First-principles data

Task: estimate the ωB97M-V//ωB97X-D3(BJ) result for the gas-phase dissociation SePhCl → SePh + Cl (remark: not checked against measurements).
Answer: BDE at 0 K 2.48 eV

Q: What does r2SCAN on HSE06 geometries give for the Ti$_{\mathrm{Hf}}$–F$_{\mathrm{O}}$ complex in baddeleyite-type HfO$_{2}$ (charge -1, spin 1, on the O site with 3 Hf at a mean 2.08 Å, about C1 symmetry, nucleus: O with 2 Hf at 1.98 to 2.06 Å and 1 Ti at 2.13 Å, 2.13 Å from the atom with the most spin)?
A: The local spin population from Voronoi analysis is 0.019 electrons.

Task: estimate the HSE06 result for interstitial H near the interface of SiO$_{2}$ on Si$_{0.5}$Ge$_{0.5}$(001) strained to Si (distance to interface 1 = 5.4 Å, in a-SiO$_{2}$, CN(O) = 1 at q = +1, CN(Si) = 1 at q = -1) (remark: one site in one model; its depth differs with its charge; this method missed its lab check).
Answer: trap energy E$_{T}$ − E$_{V}$ for the +1/-1 transition, with respect to the Si$_{0.5}$Ge$_{0.5}$ valence band 0.44 eV, energy from the +1/-1 defect transition level up to the Si$_{0.5}$Ge$_{0.5}$ CBM 0.30 eV, E$_{t}$ − E$_{v}$ (+1/-1), a-SiO$_{2}$ 4.75 eV and trap level (+1/-1) below E$_{C}$ of a-SiO$_{2}$ 2.72 eV

Task: estimate the LC-ωPBE-D3(BJ)/SMD//B3LYP-D4 result for the aqueous cleavage of the Si-O bond of Si(OH)3-OSiH3 (a cluster model of SiO2) by HF2⁻ (6 further explicit waters, etchant at 1 mol/L, associative path) (remark: this method missed its lab check; the change with temperature is unreliable).
Answer: base-10 logarithm of the per-bond Eyring rate in s⁻¹ at 80 °C and an etchant concentration of 1 mol L⁻¹ 2.6